{"formula": "a Si dangling bond (backed by one Ge, one O and one Si) with P in place of the Si near the interface of SiO2 on Si0.5Ge0.5(001) strained to Si", "case": "0.7 Å into the Si0.5Ge0.5 from interface 2", "xc": "r2SCAN meta-GGA", "remark": "one site in one model; not checked against measurements", "passivation reaction energy (negative if exothermic) exchanging atoms with black P and Si (Fermi level at mid-gap of Si0.5Ge0.5) [eV]": -0.17}